| Crystal | Symmetry | Functional | Remark | E_f [eV per atom] | expt. |
|---|---|---|---|---|---|
| tetragonal lithium selenoindate | I4/mcm | DFT (r2SCAN) | - | -0.9 | - |
| orthorhombic CuNiRu | Fmm2 | AM05 | doubtful: it includes the strain energy of another functional's geometry | 0.3 | - |
| Sn3TiS4Se4 | P3m1 | DFT (PBEsol) | doubtful: it includes the strain energy of another functional's geometry | -0.6 | - |
| trigonal AlScCu₂O₄ | P3̄m1 | DFT (PBE) | - | -2.2 | - |
| tetragonal ZrHfSi₂O₈ | I4̄m2 | SevenNet-l3i5 (machine-learned potential) | - | -3.1 | - |
| Cd2ZnSeTe2 | Imm2 | DFT (r2SCAN) | doubtful: it includes the strain energy of another functional's geometry | -0.6 | - |
| hexagonal Ti₆SeS₅ | P6̄m2 | PW91 | doubtful: it includes the strain energy of another functional's geometry | -1.4 | - |
| cubic Nb₂SrBaO₆ | Fm3̄m | WC | doubtful: it includes the strain energy of another functional's geometry | -3.0 | - |
| monoclinic AlIn₄P₄Sb | Cm | TPSS | doubtful: it includes the strain energy of another functional's geometry | -0.2 | - |
| hexagonal titanium(III) nitride | P6₃/mmc | DFT (PBE) | doubtful: it includes the strain energy of another functional's geometry | -1.6 | TiN (fcc metal lattice, Fm-3m): formation enthalpy -337.9 kJ/mol (298 K) |
| LaScAlBiO6 | Pm | optB86b-vdW | doubtful: it includes the strain energy of another functional's geometry | -2.9 | - |
| monoclinic Zn₃Mg₂STe₄ | Cm | DFT (PBE) | - | -0.7 | - |